Simulation summary

dissociative electron ionisation of isolated ZrCl4(AsH3) (products: ZrCl4, AsH3⁺, 2 e⁻); B2GP-PLYP-D3(BJ)//ωB97X-D3(BJ) (remark: not checked against measurements); thermochemical threshold energy at 0 K 10.08 eV
Si(100)-(2×1) with every dimer capped by one OH and one H, the OH groups aligned on one side of the row, surface Si atom (bonded to 3 Si, and to O of the adsorbate; 4.2 Å below the adsorbate-free surface's top heavy atom; one of 4 alike) beside reacted RuO4 (split into O2Ru (on Si) and 2 × O (on Si)), surface coverage 0.85 nm⁻²; r²SCAN on r²SCAN+rVV10 geometries (remark: other products may be lower); Bader charge of Si (ground state) 0.66 e; Bader charge of Si (with the core hole, counting its charge) -0.47 e; range of the initial-state Si 2p3/2 shifts over the like atoms (highest less lowest) 0.21 eV
hexagonal tantalum disilicide (TaSi2) (P6_422, hexagonal), (11-20) face, outer planes as cut: Si2/Ta2Si2/TaSi2/Si2 at depths of 0.0/0.1/1.3/2.4 Å; optB88-vdW//rev-vdW-DF2 (remark: not checked against measurements); work function 4.4 eV; vs measured: TaSi2 (P6222): work function 4.71 eV (298 K)
wurtzite aluminum nitride (P6_3mc, hexagonal), As on the N site, orientation-averaged, net charge +1 e, 1 unpaired e⁻, free-carrier scattering not included; PBEsol (partly with r²SCAN force constants) + T-matrix and Boltzmann transport (remark: the same calculation in r2SCAN missed its lab check on dopants that give free carriers; the defect's scattering is probably a little low; leaves out scattering by the defect's spin or reorientation; from a small supercell, whose images affect the defect strongly; sensitive to a small gap between the defect's levels); lattice thermal conductivity at 300 K (1e17 defects/cm³) 309 W/(m K); lattice thermal conductivity at 300 K (1e18 defects/cm³) 286 W/(m K); lattice thermal conductivity at 300 K (1e19 defects/cm³) 202 W/(m K); lattice thermal conductivity at 300 K (1e20 defects/cm³) 83.4 W/(m K)
ruthenium (0001) surface with a quarter monolayer of oxygen adsorbed at hcp sites in a (2×2) pattern, reaction Ru(EtCp)2 → Ru(EtCp)* + EtCp* (dissociative adsorption), surface supercell of 1.01 nm²; r²SCAN+rVV10 (remark: not checked against measurements); adsorption energy before reaction (negative if bound) -1.56 eV; reaction energy (from the separated reactants to the product) -1.45 eV; reaction energy (from the separated reactants to the product, at the best site found) -1.89 eV
gas-phase dissociation OMCTS⁺ → C7H21O4Si4⁺ (SMILES C[Si]1O[Si](C)(C)O[Si](C)(C)O[Si](C)(C)O1) + CH3, parent molecule: octamethylcyclotetrasiloxane; ωB97M-V//ωB97X-D3(BJ) (remark: not checked against measurements); dissociation energy at 0 K 0.63 eV
rhombohedral yttrium oxyfluoride, Sb on the Y site, chemical potentials referenced to the elemental phases; r²SCAN with HSE06 band edges (remark: not checked against measurements); formation energy with Fermi level in mid gap 7.25 eV; most stable charge with Fermi level in mid gap 0.00 e
clean (-111)-oriented monoclinic ZrO2 surface, Mo atom (bonded to 6 C) of intact adsorbed Mo(CO)6, surface coverage 0.75 nm⁻²; r²SCAN+rVV10; shortest bond length Mo-C 1.97 Å; longest bond length Mo-C 2.22 Å; height above the adsorbate-free surface's top heavy atom 2.8 Å
w-AlN:Y with Y at 4.17% of cation sites, fully relaxed, single Al46Y2N48 SQS; r²SCAN+rVV10; effective coordination number of Al 4.0; mean bond length of Al 1.894 Å; effective coordination number of Y 4.0; mean bond length of Y 2.178 Å; effective coordination number of N 3.9; mean bond length of N 1.898 Å
gas-phase dissociative ionization e⁻ + InMe(OH) → In(OH) + CH3⁺ + 2 e⁻; CCSD(T)//ωB97X-D3(BJ) (remark: not checked against measurements); thermochemical threshold energy at 0 K 10.39 eV
the reaction Ru(dmbd)(CO)3(g) + 6 AlH3(N(CH3)3)(g) → RuAl6(s) + dmbd(g) + 6 N(CH3)3(g) + 3 CO(g) + 9 H2(g), dmbd: 2,3-dimethylbutadiene; RPBE//rev-vdW-DF2 (remark: this method missed its lab check, putting depositions too far uphill); electronic reaction energy -0.98 eV; reaction free energy with each gas at 1 bar (200 °C) -8.69 eV; reaction free energy with each gas at 1 bar (300 °C) -10.18 eV; reaction free energy with each gas at 1 bar (400 °C) -11.67 eV
monoclinic HfO2 (P21/c), Zr on Hf's site next to interstitial N, charge +1, C1 symmetry, local vibrational mode: the only one; RPBE at r²SCAN's lattice (remark: its lab check passed, but had no case like this); harmonic wavenumber 847 cm-1
ring-opening reaction between aqueous OH⁻ and the strained-SiO2 model compound Si(OH)2O(SiH2O)2 via Si–O scission at Si(OH)2-O, associative pathway, 3 additional explicit waters, etchant concentration 1 mol/L; ωB97M-V/SMD//B3LYP-D4 (remark: this method missed its lab check; the change with temperature is unreliable); Gibbs energy barrier at 80 °C (largest rise from the reactants or any minimum reached first) 58.6 kJ/mol; log10 of the Eyring rate per bond in s⁻¹ (80 °C, 1 mol/L of etchant) 4.2
face-centered cubic metallic lead, r2SCAN-optimized geometry; PBEsol + Boltzmann transport with a constant mean free path (remark: not checked against measurements); transverse orbital magnetoresistance Δρ/ρ (averaged over three axes, with field times mean free path at 100 T nm) 0.28 %; transverse orbital magnetoresistance Δρ/ρ (averaged over three axes, with field times mean free path at 1000 T nm) 16 %; longitudinal orbital magnetoresistance Δρ/ρ (averaged over three axes, with field times mean free path at 100 T nm) 0.18 %; longitudinal orbital magnetoresistance Δρ/ρ (averaged over three axes, with field times mean free path at 1000 T nm) 11 %
an SnS-type monolayer of SnSe, at -4% biaxial strain, relaxed from a polar start; HSE06 on r²SCAN+rVV10 geometries (remark: not checked against measurements); valence band maximum relative to the vacuum above (at 0.75 of the way from Γ to X) -4.481 eV; conduction band minimum relative to the vacuum above (at 0.80 of the way from Γ to Y) -3.072 eV
amorphous InGaZnO4 generated with a cooling rate of 270 K/ps, Zn atom (bonded to 3 O; 3.43 Å from the defect) at interstitial H (charge -1; as H on metal; nearest metals In at 1.7 Å, Zn at 3.0 Å, Ga at 3.2 Å, Zn at 3.4 Å and Zn at 3.5 Å); LAK on r²SCAN geometries (remark: such values missed their lab check; a learned potential made the glass; usually not the lowest form at this charge); quadrupole coupling C_Q of ⁶⁷Zn 49.5 MHz
β-Si3N4(0001) with 6.0 OH and 6.0 NH per nm², carrying the product of O-H* + Ru(EtCp)2 → O-Ru(EtCp)* + EtCpH, reaction Ru(EtCp)* + H2 → RuH(EtCp)* + H* (with that H on an atom that held the fragment), surface cell area 1.50 nm², p = 10 Pa; transition-state theory on r²SCAN+rVV10 (remark: not checked against measurements; the slab has a lower form); log10 of the reverse rate constant in s⁻¹ (250 °C) 8.7
non-crystalline In-Zn oxide of metal composition In:Zn = 1:2, O atom (neighbours Zn at 1.99 Å (which has 4 O), Zn at 2.02 Å (4 O), Zn at 2.07 Å (4 O), In at 2.25 Å (5 O); 3.0 Å from the defect) at an O vacancy (charge +1; the missing O was bonded to 2 In and 1 Zn; nearest metals Zn at 1.7 Å, In at 1.8 Å, In at 2.3 Å, In at 3.3 Å and Zn at 3.6 Å); LAK on r²SCAN geometries (remark: not checked against measurements; a learned potential made the glass; this form is never the stable one in HSE06); isotropic ¹⁷O hyperfine coupling -41.9 MHz; principal ¹⁷O hyperfine value (smallest in size) -27.9 MHz; principal ¹⁷O hyperfine value (middle in size) -28.3 MHz; principal ¹⁷O hyperfine value (largest in size) -69.5 MHz
gas-phase ligand exchange Ti(N(CH3)2)4 + BH3 → TiH(N(CH3)2)3 + BH2N(CH3)2; ωB97X-D3(BJ); transition-state entropy at 298 K and 1 bar (relative to the separated reactants, singlet path, step 2 of 2) -160.3 J/(mol K); zero-point contribution to the transition-state enthalpy (relative to the separated reactants, singlet path, step 2 of 2) 13.6 kJ/mol
layer of atomic H on the Al/Ni-terminated NiAl(110) surface, 10.0 H/nm²; rev-vdW-DF2 (remark: this method missed its lab check on pure metals); mean adsorption energy per H atom (H taken from gaseous ½ H2, negative if exothermic) -0.25 eV
elementary step AlH2* + * → AlH* + H* on Al3Ti(110) with Al termination; optB88-vdW//rev-vdW-DF2 (remark: this method puts whole depositions too far uphill); reaction energy (each species adsorbed separately) 0.08 eV
a parallel bilayer of WS2 in AbA AbA stacking, at +4% biaxial strain, sites lettered from the bottom, anions in capitals; optB86b-vdW (remark: not checked against measurements; sensitive to the choice of valence shells); energy relative to AbA BcB stacking 76.37 meV per unit cell; interlayer spacing between the facing atomic planes 3.655 Å
α-cristobalite SiO2(101) with 4.9 single Si-OH groups per nm², reaction O-ZrCl3* + H2O → O-ZrCl2(OH)* + HCl (co-reactant's ligand exchange; following O-H* + ZrCl4 → O-ZrCl3* + HCl; the grafted Zr is bonded to one O and one OH of the surface), surface supercell of 1.63 nm²; RPBE//r²SCAN+rVV10 (remark: not checked against measurements); adsorption energy before reaction (negative if bound) -0.49 eV; reaction energy (from the separated reactants to the separated products) 0.18 eV; reaction energy (from the separated reactants to the adsorbed products, before desorption) 0.36 eV; desorption energy of the gaseous product -0.18 eV
cubic hafnium monocarbide (HfC) (Fm-3m, cubic), H interstitial defect, in equilibrium with H2 at 1 bar, compound phases excluded; r²SCAN+rVV10 on rescaled r²SCAN geometries (remark: not checked against measurements); log10 of the solubility in H atoms per host atom (100 °C) -15.0; log10 of the solubility in H atoms per host atom (400 °C) -9.7; log10 of the solubility in H atoms per host atom (800 °C) -7.3